| crystal | space group | system | functional | remark | result |
|---|---|---|---|---|---|
| V2WIn | P4/mmm | - | HSE | - | isotropic shear modulus μ (Hill approximation) 83.83 GPa; modulus of elasticity (Hill average) 213.8 GPa; elastic stiffness coefficient c11 226.3 GPa; elastic stiffness coefficient c12 145.8 GPa; elastic stiffness coefficient c13 107.2 GPa; elastic stiffness coefficient c33 255.2 GPa |
| full-Heusler NbRu2Ga | - | - | vdW-DF-cx | - | electronic density of states near the Fermi level (within about 0.2 eV) 0.073 states/eV per atom |
| V3In | Pm-3n | cell parameters taken from Ta3In | DFT-LDA | - | net magnetic moment μ 0.3 μB/atom |
| Mg2TeS | Pm | - | vdW-DF-cx | - | calculated band-gap energy 2.2 eV |
| Ga5N4As | R3m | - | GGA-PBEsol | - | mean atomic volume 13 Å3/atom |
| cubic copper nitride | - | (110) plane strained biaxially by +0.8% | MS2 | - | strain energy 0.739 meV per atom; average of the two in-plane principal stresses (tension taken as positive) 1.438 GPa |
| AgHg2InSe4 | I-42m | (001) plane strained biaxially by -2% | r²SCAN | - | relative change in the (001) interplanar spacing 3.037 % |
| V2Al3 | P4/m | - | MS-B86bl | - | mean atomic volume 14 Å3/atom |
| K3LuNb2O8 | P-3m1 | - | r2SCAN+D3(BJ)-ATM | without LO-TO splitting | maximum zone-center phonon frequency (no LO-TO splitting) 902 cm^-1 |
| NbMo5PtIr | Pmm2 | - | r²SCAN | - | mean atomic volume 16 Å3/atom |
| FePtNi10 | C2/m | -2.4% [010] uniaxial strain, lateral dimensions fixed | HSE | - | calculated band-gap energy 0.0 eV |
| MoN2F4 | P-1 | - | r2SCAN+rVV10 | without LO-TO splitting | maximum zone-center phonon frequency (no LO-TO splitting) 2418 cm^-1 |